{"compound": "Al3NPAs", "space_group": "Imm2", "method": "DFT-PBEsol", "remark": "doubtful", "hole effective mass (harmonic mean over directions) [m_e]": 0.315}
{"compound": "LaLuAl2O6", "space_group": "I-42m", "system": "+2% uniaxial strain along [110], other dimensions held", "method": "r2SCAN+rVV10", "remark": "doubtful", "hole effective mass (harmonic mean over directions) [m_e]": 1.208}
{"compound": "SrHfO3", "space_group": "Pm-3m", "system": "at 20 GPa", "method": "DFT-PBEsol", "remark": "doubtful", "hole effective mass (harmonic mean over directions) [m_e]": 1.130}
{"compound": "berlinite AlPO₄", "system": "(0001) plane strained biaxially by +2%, remaining dimensions unchanged", "method": "DFT (LDA)", "remark": "doubtful", "hole effective mass (harmonic mean over directions) [m_e]": 3.781}
{"compound": "Si2GeN4", "space_group": "P21/m", "system": "+1% uniaxial strain along [010]", "method": "PBE+D3(BJ)", "hole effective mass (harmonic mean over directions) [m_e]": 1.103}
{"compound": "Li₈PbO₆ (lithium lead oxide)", "space_group": "#148", "system": "[0001] axis strained uniaxially by -1.6%", "method": "DFT-r2SCAN", "remark": "doubtful", "hole effective mass (harmonic mean over directions) [m_e]": 2.288}
{"compound": "ordered Ge₀.₅Si₀.₅O₂", "space_group": "#65", "system": "under uniaxial strain of +1.6% in the [100] direction, other dimensions fixed", "method": "GLLB-SC", "hole effective mass (harmonic mean over directions) [m_e]": 1.633}
{"compound": "BaPbHf₂O₆ (barium lead hafnium oxide)", "space_group": "#123", "system": "+1.6% (001) biaxial strain", "method": "DFT-PBEsol", "remark": "doubtful", "hole effective mass (harmonic mean over directions) [m_e]": 1.500, "E_strained − E_unstrained [meV/atom]": 8.036}
{"compound": "MgZn2O3", "space_group": "Cmc21", "method": "DFT-PBEsol", "remark": "doubtful: the differences between the cells may be largely numerical noise or rounding", "hole effective mass (harmonic mean over directions) [m_e]": 0.751}
{"compound": "Pb₃HfZr₂O₉ (lead hafnium zirconium oxide)", "space_group": "#156", "system": "+3% (0001) biaxial strain", "method": "LAK", "hole effective mass (harmonic mean over directions) [m_e]": 1.841, "E_strained − E_unstrained [meV/atom]": 22.16, "average in-plane stress (tensile positive) [GPa]": 8.011}
{"compound": "NaFeSn₂O₆ (sodium iron tin oxide)", "space_group": "#15", "system": "+0.8% (001) biaxial strain", "method": "DFT-r2SCAN", "remark": "not the ground state; doubtful", "hole effective mass (harmonic mean over directions) [m_e]": 3.050}
{"compound": "AlBN₂", "space_group": "#25", "system": "at a pressure of 4 GPa", "method": "rev-vdW-DF2", "remark": "doubtful", "hole effective mass (harmonic mean over directions) [m_e]": 1.061}
{"compound": "ordered Ge₀.₂Si₀.₈C", "space_group": "#160", "method": "GFN1-xTB (tight binding)", "hole effective mass (harmonic mean over directions) [m_e]": 0.839}
{"compound": "NaLi₂F₃ (sodium lithium fluoride)", "space_group": "#10", "method": "DFT-r2SCAN", "remark": "doubtful", "hole effective mass (harmonic mean over directions) [m_e]": 2.662}
{"compound": "CdZnF4", "system": "sheet", "method": "DFT-PBE", "remark": "doubtful", "hole effective mass (harmonic mean over directions) [m_e]": 2.231}
{"compound": "ordered ScAl₀.₅Ga₀.₅O₃", "space_group": "#8", "system": "+2.4% (010) biaxial strain", "method": "optB88-vdW", "remark": "doubtful", "hole effective mass (harmonic mean over directions) [m_e]": 4.292}
{"compound": "GeTiO₃", "space_group": "#148", "system": "(0001) plane strained biaxially by -3%, remaining dimensions unchanged", "method": "DFT-PBEsol", "hole effective mass (harmonic mean over directions) [m_e]": 0.535}
{"compound": "CsAlSeTe", "space_group": "#69", "system": "[010] axis strained uniaxially by +1.5%", "method": "DFT-PBE", "remark": "doubtful", "hole effective mass (harmonic mean over directions) [m_e]": 0.610}
{"compound": "Sr3ZrHfTiO9", "space_group": "Amm2", "system": "-1.5% biaxial strain in the (100) plane", "method": "DFT-r2SCAN", "remark": "doubtful", "hole effective mass (harmonic mean over directions) [m_e]": 1.319}
{"compound": "CaCdZn2O4", "space_group": "Amm2", "system": "+1.5% biaxial strain in the (010) plane", "method": "DFT-r2SCAN", "hole effective mass (harmonic mean over directions) [m_e]": 0.743}
{"compound": "YLuO3", "space_group": "R-3c", "method": "DFT-PBEsol", "remark": "doubtful", "hole effective mass (harmonic mean over directions) [m_e]": 0.756}
{"compound": "CdSnO₂ (cadmium tin oxide)", "space_group": "#129", "system": "at a pressure of 0.5 GPa", "method": "DFT (LDA)", "hole effective mass (harmonic mean over directions) [m_e]": 0.870}
{"compound": "Cs₄PCl", "space_group": "#187", "method": "DFT-PBEsol", "remark": "doubtful", "hole effective mass (harmonic mean over directions) [m_e]": 2.073}
{"compound": "ordered PbZr₀.₅Ti₀.₅O₃", "space_group": "#107", "system": "[001] axis strained uniaxially by +0.5%", "method": "DFT-PBE", "hole effective mass (harmonic mean over directions) [m_e]": 0.556, "E_strained − E_unstrained [meV/atom]": -0.039, "uniaxial normal stress (compression negative) [GPa]": 0.073}
{"compound": "ordered Sn₀.₅Ge₀.₅O₂", "space_group": "#113", "method": "DFT (LDA)", "hole effective mass (harmonic mean over directions) [m_e]": 1.419}
{"compound": "double perovskite Sr₂MgWO₆", "space_group": "#87", "system": "under uniaxial strain of +1% in the [001] direction, other dimensions fixed", "method": "DFT-PBE", "remark": "doubtful", "hole effective mass (harmonic mean over directions) [m_e]": 1.967}
{"compound": "Ca₂H₃PO₆", "space_group": "#189", "system": "[0001] axis strained uniaxially by +2.4%", "method": "DFT-r2SCAN", "remark": "doubtful", "hole effective mass (harmonic mean over directions) [m_e]": 1.863}
{"compound": "CaCdAsI", "space_group": "#25", "method": "WC", "remark": "doubtful", "hole effective mass (harmonic mean over directions) [m_e]": 1.944}
{"compound": "Ta₃SbO₁₀", "space_group": "#6", "method": "DFT-PBE", "remark": "doubtful", "hole effective mass (harmonic mean over directions) [m_e]": 2.216}
{"compound": "PbGa2O4", "space_group": "Cc", "method": "DFT-PBE", "remark": "doubtful", "hole effective mass (harmonic mean over directions) [m_e]": 2.646}
{"compound": "CdIn₂Se₄ (cadmium indium selenide)", "space_group": "#111", "method": "DFT (LDA)", "hole effective mass (harmonic mean over directions) [m_e]": 0.721}
{"compound": "HfSn3O8", "space_group": "Pmmm", "method": "LAK", "hole effective mass (harmonic mean over directions) [m_e]": 1.574}